Q: What does a learned potential give for KW2SbO8 [P1] (pair: K Sb)?
A: The ΔE of the lowest-energy other atomic arrangement vs. the reference crystal by machine-learning force field (minimal cells, or any cell if clearly more stable than the reference, MLFF-relaxed and not DFT-relaxed) is -13 meV atom⁻¹.